monoclinic W₂GaC (Cm) by r2SCAN meta-GGA (remark: doubtful: the k-mesh, or the interpolation on it, may be too coarse) => lattice constant a 5.219 Å, lattice constant b 3.012 Å, lattice constant c 6.900 Å